crystal & space group & case & functional & remark & result \\
\hline
BHBr on the (110) surface of tungsten & - & - & optB88-vdW//rev-vdW-DF2 & the same calculation in rev-vdW-DF2 missed its lab check & formation energy (gas-phase references: BH$_{3}$, HBr, H$_{2}$) -3.08 eV \\
Ir & Fm$\bar{3}$m, No. 225 & Li substituting for Ir at the (111) coherent twin boundary & RPBE on r2SCAN geometries & not checked against measurements & ΔE$_{seg}$ (site adjacent to the fault plane, nearest position, negative = segregation favored) -0.209 eV \\
organosilicate glass (SiCOH) with one methyl group to each Si (modelled as Si22C22O33H66) & - & one CO molecule, at one cell's lowest site, centred 2.07 Å from the nearest atom of the undisturbed glass, closest contact O to H 2.52 Å & PBE0-D3(BJ) on r2SCAN+rVV10 geometries & not checked against measurements; the glass is a bond-switching model & solution energy (relative to the free gas, negative if bound) -0.19 eV \\
amorphous Si$_{36}$F$_{8}$O$_{68}$ representing fluorosilicate glass (SiOF) with 7 at.% F & - & one He atom, bottleneck of one cell, ring = 12 Si + 12 O, d(bottleneck center–nearest atom) = 2.53 Å in the unperturbed host, guest–host d$_{min}$ = 2.60 Å for He···O & PBE0-D3(BJ) on r2SCAN+rVV10 geometries & not checked against measurements; the glass is a bond-switching model & activation energy of permeability (peak of the lowest-barrier path across the glass, gas-phase reference) 0.01 eV; bottleneck energy of the easiest diffusion path through the glass, relative to the most stable site 0.06 eV \\
amorphous multicomponent oxide with In, Ga and Zn cations in a mole ratio of 1:1:4 & - & Ga atom (bonded to 5 O; 3.71 Å from the defect) at an O vacancy (charge 0; the missing O was bonded to 1 In and 3 Zn; nearest metals Zn at 1.5 Å, Zn at 1.7 Å, Zn at 1.8 Å, In at 2.3 Å and Zn at 3.3 Å) & HSE06 on r2SCAN geometries & such values missed their lab check; a learned potential made the glass & ⁷¹Ga QCC (C_Q) -13.9 MHz \\
hydroxylated monoclinic HfO2(-111), with 2.3 terminal OH and 2.3 bridging OH per nm² & - & surface O atom (bonded to Hf, and to Hf of the adsorbate; 0.1 Å above the adsorbate-free surface's top heavy atom) beside the adsorbed product of the step O-H* + O-Hf(MeCp)2(OMe)* → (O)2Hf(MeCp)2* + MeOH (earlier: Hf(MeCp)2Me(OMe) binds at O-H and loses Me as CH4), coverage 0.76 per nm² & HSE06 ΔSCF on r2SCAN+rVV10 geometries & its lab check passed, but had no case like this; the product may have lower forms & BE(O 1s) relative to E$_{vac}$ of the surface prior to adsorption (single-line experimental calibration) 534.48 eV; O 1s chemical shift referenced to the substrate's own O 1s line -0.71 eV \\
BH$_{3}$ on Br-precovered Mo(110) (6.2 Br/nm²) & - & supercell area of 1.12 nm² & r2SCAN+rVV10//rev-vdW-DF2 & the same calculation in rev-vdW-DF2 missed its lab check on clean surfaces & adsorption energy (negative values indicate binding) -2.47 eV; change in adsorption energy relative to the clean surface (positive = weaker binding) 0.71 eV \\
Rh(CO)$_{4}$* → Rh(CO)$_{3}$* + CO* on Rh(111) precovered with 4.0 O atoms/nm² & - & supercell area of 1.01 nm² & harmonic transition-state theory on r2SCAN+rVV10//rev-vdW-DF2 & the same calculation in rev-vdW-DF2 missed its lab check on clean surfaces' barriers; a ligand is bound by another atom than usual; the layer rearranges into a higher form than its reference, and a lower one may exist; the search may have missed a lower arrangement of the layer; the slab's lower magnetic state isn't used & base-10 logarithm of the forward reaction rate constant in s⁻¹ at 200 °C 11.0; base-10 logarithm of the forward reaction rate constant in s⁻¹ at 300 °C 11.3; base-10 logarithm of the forward reaction rate constant in s⁻¹ at 400 °C 11.6 \\
CH$_{2}$CHOH on the (111) surface of nickel & - & - & detailed balance with unit sticking on optB88-vdW//rev-vdW-DF2 & the same calculation in rev-vdW-DF2 missed its lab check on binding energies & common logarithm of the desorption rate coefficient k$_{des}$ in s⁻¹ at 200 °C 6.7; common logarithm of the desorption rate coefficient k$_{des}$ in s⁻¹ at 300 °C 8.5; common logarithm of the desorption rate coefficient k$_{des}$ in s⁻¹ at 400 °C 9.8 \\
methylated amorphous SiO$_{2}$ as a model for SiOCH, with 2.8 Si–CH$_{3}$ nm⁻² and 1.4 OH nm⁻² & - & CF3COOH adsorbed, surface cell area 1.45 nm² & transition-state theory on ωB97M-V//r2SCAN+rVV10 & not checked against measurements; one patch of a glass that a learned potential made; the slab may have a lower form & Arrhenius activation energy of molecular desorption at 250 °C 0.69 eV; 150 °C rate constant for desorption as the intact molecule, as log10(k/s⁻¹) 9.3; 250 °C rate constant for desorption as the intact molecule, as log10(k/s⁻¹) 10.9; 350 °C rate constant for desorption as the intact molecule, as log10(k/s⁻¹) 11.9; 450 °C rate constant for desorption as the intact molecule, as log10(k/s⁻¹) 12.7 \\
reaction of MoO$_{2}$Br$_{2}$ with CH$_{3}$OH to form MoO$_{2}$(CH$_{3}$O)Br and HBr in the gas phase & - & - & transition-state theory with Eckart tunneling on r2SCAN-D4//ωB97X-D3(BJ) & the same calculation in ωB97M-V missed its lab check on rates & log₁₀[k$_{∞}$(100 °C)/(cm³ molec⁻¹ s⁻¹)] -17.5; log₁₀[k$_{∞}$(200 °C)/(cm³ molec⁻¹ s⁻¹)] -16.8; log₁₀[k$_{∞}$(300 °C)/(cm³ molec⁻¹ s⁻¹)] -16.3; log₁₀[k$_{∞}$(400 °C)/(cm³ molec⁻¹ s⁻¹)] -16.0 \\
PtCaSi & Pnma, No. 62 & r²SCAN geometry, b < a < c setting & HSE06 + Boltzmann transport with a constant mean free path & the same calculation in r2SCAN missed its lab check; a component's sign depends on the scattering that is assumed & ordinary Hall effect (OHE) coefficient in a weak a-axis magnetic field at 295 K (negative for electrons) 2.68 ×10⁻¹⁰ m³/C; normal Hall coefficient at 295 K (low field along b, negative for n-type conduction) -1.38 ×10⁻¹⁰ m³/C; initial slope dρ_H/dB of the ordinary Hall resistivity at 295 K for B ∥ c (negative if electron-like) -2.02 ×10⁻¹⁰ m³/C; orientation-averaged normal Hall coefficient at 295 K (low field, negative for n-type conduction) -0.239 ×10⁻¹⁰ m³/C \\